{"compound": "an isolated pair of neutral Re and Os atoms", "system": "lowest electronic state found, the interaction energy over the bare nuclei's repulsion", "method": "scalar-relativistic r²SCAN", "remark": "not checked against measurements; lacks spin-orbit coupling, which matters here", "screening function at an interatomic distance of 1.1 Å": 0.00228, "screening function at an interatomic distance of 1.2 Å": 0.00148, "screening function at an interatomic distance of 1.3 Å": 0.000932, "screening function at an interatomic distance of 1.4 Å": 0.000558, "screening function at an interatomic distance of 1.5 Å": 0.000307, "screening function at an interatomic distance of 1.6 Å": 0.000141}